1. hydrogenated amorphous silicon carbonitride (a-SiCN:H, 39 at.% H, Si$_{36}$N$_{22}$C$_{28}$H$_{54}$ cell), reaction Si-C + H2S → Si-SH + H-C of one molecule with one Si-C bond, bond with min. E$_{TS}$ among those tested: r2SCAN+rVV10 (remark: barely checked against measurements; the glass is a bond-switching model; probably about 0.2 eV too low, to judge by coupled cluster on molecules; a higher saddle may lie on the way) transition-state energy above the molecule's lowest state beside the bond 1.10 eV